DFT results

## ordered Hg0.5Zn0.5Se (Pna2_1), (100) surface, 10.7 Å film
HLE16 results
ionization energy: 7.13 eV

## Sr2AuAl (R3m), (11-20) surface, 6.7 Å film
DFT-r2SCAN results
theoretical band gap: 0.00 eV

## GaNbO4 (C2/m), Zn_Ga, 16.7% Zn
DFT-r2SCAN results
theoretical widest gap near the Fermi level: 3.529 eV
theoretical gap between filled and empty levels: 0.390 eV

## TaPd5Al4 (P4/mmm), (101) surface, 8.7 Å film
DFT-r2SCAN results
mean distance to the nearest neighbour: 2.566 Å
distance between the film's outermost nuclei: 8.433 Å
shortest distance between two atoms: 2.520 Å

## Ta3W2Mo2 (P-1), (100) surface, 8.1 Å film
vdW-DF-cx results
work function: 4.17 eV

## Cu2SnBr6, Cu_Sn× in a sheet, 36-atom cell
DFT-r2SCAN results
work function: 6.17 eV

## SrMoF6 (Fm-3m)
DFT-r2SCAN results
theoretical band gap: 0.00 eV

## ScHf3Pt2 (Pmc2_1), (010) surface, 8.1 Å film
DFT-PBEsol results
surface energy: 2.11 J/m2

## NiAl12 (Im-3), (001) surface, 7.5 Å film
DFT-PBEsol results
surface energy: 1.07 J/m2

## GeSSe (P2_1/c), isolated sheet, 2 layers
r²SCAN+rVV10 results
ionization energy: 6.28 eV

## BaMgAuAg (R3m), (11-20) surface, 9.5 Å film
DFT-r2SCAN results
surface energy: 0.68 J/m2

## MnFe2Ni (P4mm), (110) surface, 6.9 Å film
DFT-PBEsol results
remark: doubtful
work function: 4.67 eV